Calculated properties

Si4O5N2/Si(001), Si atom (bonded to 1 O at 1.64 Å, 2 N at 1.77 to 1.79 Å and 1 Si at 2.56 Å; 1.4 Å from the defect's centre; 2.0 Å into the amorphous Si4O5N2 from the interface) at an O vacancy (charge 0; 2.7 Å into the amorphous Si4O5N2 from the interface) in a stack; HSE06 ΔSCF (remark: atoms' shifts narrowly missed their lab check; one small model of the interface; the frozen core made Si's shifts 12% too large in test molecules); ΔBE (Si 2p, same atom, with defect minus without): -0.41 eV